When the model's 2 Mo atoms bonded to ten Mo, one O and one Si in the electrode in a stack of amorphous SiO2 layer between (110)-oriented molybdenum electrodes with an additional 1.8 oxygen atoms per square nanometre is calculated with PBEsol on r²SCAN geometries (remark: atoms' shifts narrowly missed their lab check; one small model of the interface; the stack has a lower, rebuilt form), the mean Mo 3d binding energy minus its electrode-interior mean in the initial-state picture is 0.10 eV, the minimum initial-state Mo 3d core-level shift relative to the mean line inside the electrode is 0.02 eV and the maximum Mo 3d initial-state CLS with respect to the average line position in the electrode interior is 0.19 eV. We ran PBEsol on r²SCAN geometries on the model's 4 Mo atoms bonded to ten Mo and one Al in the electrode in a stack of Al2O3 (amorphous) between the (110) faces of two molybdenum electrodes (remark: atoms' shifts narrowly missed their lab check; one small model of the interface; the stack has a lower, rebuilt form) and found that its mean Mo 3d binding energy minus its electrode-interior mean in the initial-state picture is -0.28 eV, its minimum initial-state Mo 3d core-level shift relative to the mean line inside the electrode is -0.51 eV and its maximum Mo 3d initial-state CLS with respect to the average line position in the electrode interior is -0.15 eV.